{"compound": "TiAl3", "space_group": "I4/mmm", "system": "Ar migration by the interstitial mechanism, at rest Ar takes a site of Al and pushes that atom out, at the highest saddle for diffusion within the (001) plane, Ar next to 4 Al and 2 Ti, host Al displaced off the lattice sites", "method": "r2SCAN", "closest Ar-Al contact [angstrom]": 2.27, "closest Ar-Ti contact [angstrom]": 2.53, "Ar offset from the closest perfect-lattice Al position (a vacancy) [angstrom]": 1.35, "jump length λ of the argon atom [angstrom]": 2.26}